Computed values

When gaseous BH(NH2)2 (name: diaminoborane) is calculated with binary-encounter-Bethe (BEB) theory on Hartree-Fock orbitals with an ωB97M-V threshold (remark: not checked against measurements), the total electron-impact ionization cross section at 70 eV is 7.23 Å², the total electron-impact ionization cross section at 100 eV is 7.11 Å², the total electron-impact ionization cross section at 200 eV is 5.72 Å², the total electron-impact ionization cross section at 500 eV is 3.39 Å² and the total electron-impact ionization cross section at 1000 eV is 2.06 Å².
When H at an interstitial site in amorphous Ga-Zn oxide (Ga:Zn = 2:1 at. ratio) (168-atom sample no. 6, Fermi level at the conduction band minimum, against ½H2) is calculated with HSE06 (remark: a learned potential made the glass; the activation energy is too high, to judge by measurements), the lowest formation energy plus long-range migration barrier (charge +1) is 1.16 eV.
When an isolated pair of neutral B and Nb atoms (lowest electronic state found, relative to the separate atoms) is calculated with scalar-relativistic PBE0 (remark: not checked against measurements), the interaction energy (0.4 Å apart) is 856.3 eV, the interaction energy (0.45 Å apart) is 618.8 eV, the interaction energy (0.5 Å apart) is 458.3 eV, the interaction energy (0.6 Å apart) is 266.3 eV, the interaction energy (0.7 Å apart) is 160.1 eV and the interaction energy (0.8 Å apart) is 95.85 eV.
We ran DD-PBE0 on HSE06 geometries on Cu on Si's site in zinc-blende SiGe in F-43m (an ordered alloy, charge 0, spin 1/2, about Cs symmetry, nucleus: Ge with 4 Si at 2.40 to 2.41 Å, 3.95 Å from the atom with the most spin) (remark: not the lowest state that a search found; not HSE06's ground state; probably depends on the cell's size; a mean over unlike nuclei or directions; sensitive to the k-mesh) and found that its net spin on the atom (in its Voronoi cell) is 0.029 electrons.
When a neutral S atom interacting with a neutral Sb atom in vacuum (lowest electronic state found, head-on collision, by centre-of-mass energy) is calculated with scalar-relativistic MP2 (remark: not checked against measurements), the distance of closest approach (at 1 eV) is 1.772 Å, the distance of closest approach (at 3 eV) is 1.707 Å, the distance of closest approach (at 10 eV) is 1.568 Å, the distance of closest approach (at 30 eV) is 1.364 Å, the distance of closest approach (at 100 eV) is 1.074 Å and the distance of closest approach (at 300 eV) is 0.816 Å.
When 1/2[1-10](111) slip in boron monoarsenide (BAs) in No. 216 (in the shuffle set, with 2×10²⁰ free holes per cm³) is calculated with LDA on r²SCAN geometries (remark: not checked against measurements), the unstable stacking fault energy (also relaxed sideways) is 2801 mJ/m².
We ran B2GP-PLYP-D3(BJ)//ωB97X-D3(BJ) on the gas-phase reaction e + RhH(PF3)4 → Rh(PF3)4 + H⁺ + 2e (remark: not checked against measurements) and found that its thermochemical threshold energy at 0 K is 16.78 eV.
We ran r²SCAN + T-matrix and Boltzmann transport on a Sc_Hf center in monoclinic hafnium(IV) oxide (charge -1, no free-carrier scattering, 1e20 defects/cm³, averaged over directions) (remark: this method missed its lab check on dopants that give free carriers; the defect's scattering is probably a little low; the host's anharmonic force constants fit less well than usual) and found that its lattice thermal conductivity at 200 K is 19.3 W/(m K), its lattice thermal conductivity at 400 K is 9.05 W/(m K) and its lattice thermal conductivity at 600 K is 6.13 W/(m K).